Simulation summary

Task: estimate the HSE06 on r2SCAN geometries result for an In atom (bonded to 5 O; 3.60 Å from the defect) at an O vacancy holding two H (charge +2; as one H on metal and a hydroxyl; the missing O was bonded to 1 In and 2 Ga; nearest metals Ga at 1.9 Å, Ga at 2.1 Å, In at 2.3 Å, Zn at 2.9 Å and Zn at 3.1 Å) in amorphous InGaZnO4 (remark: such values missed their lab check, which had only other elements; a learned potential made the glass; includes a lasting rearrangement of the glass).
Answer: quadrupole coupling C_Q of ¹¹⁵In -117 MHz